{"compound": "MnPtCu₂", "space_group": "P4/mmm", "method": "PET-OMat-S (machine-learned potential)", "second-order elastic constant C44 [GPa]": 86.10, "ν_H": 0.321, "longitudinal wave velocity of the polycrystalline aggregate [km s⁻¹]": 4.486, "polycrystalline transverse sound velocity [km s⁻¹]": 2.306, "Debye temperature from elastic wave velocities [K]": 323.1}